Calculated properties

Compound  Space group  Theory  Result  experimental value
Hg3S2Cl2  F222  HSE06  calculated band-gap energy 3.38 eV  Hg3S2Cl2 (I213): band gap = 2.56 eV (indirect)
YAuGe  P63mc  PBEsol  E_f -0.91 eV atom⁻¹  -